## ordered LuI0.5Br2.5 [F222]
r2SCAN meta-GGA results
K0: 7 GPa

## Cu3HgZn2GaSiTe8 [P222]
HSE06 hybrid DFT results
calculated lowest direct bandgap: 1.15 eV
crystallographic density Dx: 6.01 g/cm^3
energy above the convex hull of competing phases: 10 meV atom⁻¹